[rev-vdW-DF2] CoNiSi4 (R-3m), (11-20) surface, 5.7 Å film: WF = 5.0 eV
[DFT-r2SCAN] NiZnAl₄ (I422): E_f = -0.2 eV atom⁻¹
[r²SCAN+rVV10] Ga3SeS2 (C2/m), sheet, 1 layer: ionisation energy = 6.3 eV
[DFT-PBEsol] c-Si(111) surface, 18.9 Å film, hydrogen-capped: ionisation energy = 4.7 eV
[PBE+D3(BJ)] SnCuO2 (P4mm), sheet, 2 layers (remark: doubtful: the k-mesh, or the interpolation on it, may be too coarse): WF = 5.0 eV
[DFT-PBE] PbSnSTe (R3m) (remark: doubtful: the cell is unstable against strain in DFT): elastic tensor component C11 = 64.17 GPa, elastic tensor component C12 = 29.84 GPa, elastic tensor component C13 = 22.25 GPa, elastic tensor component C33 = 39.76 GPa, elastic tensor component C44 = -5.95 GPa
[PBE+D3(BJ)] Bi₂Sb₄Te₉ (C2/m), two-dimensional (2D) nanosheet, 2 layers: CBM depth below vacuum = 4.3 eV
[rigid-ion Morse (force field)] stishovite (SiO2) (P42/mnm), (110) surface, 8.9 Å film: surface energy γ = 2.0 J m⁻² [lab value: SiO2 (amorphous): mean surface energy 0.26 J/m² (siloxane (Si-O-Si) surface)]
[PET-OMat-S (machine-learned potential)] AlVO₄(100) surface (I4̄m2), 3.7 Å film: surface energy γ = 0.3 J m⁻²
[DFT-PBEsol] GaAlSe₃ (Cc): bulk modulus B_0 = 34 GPa
[DFT-r2SCAN] Li5NCl2 (R-3m), C substituting for N, 1 in 4: mean dopant-site bond length (CN = 8) = 2.140 angstrom, lattice volume change on a per-atom basis = 2.271 %
[DFT-PBE] K₂S₃(100) surface (Cmc2₁), 3.7 Å film: CBM depth below vacuum = 3.0 eV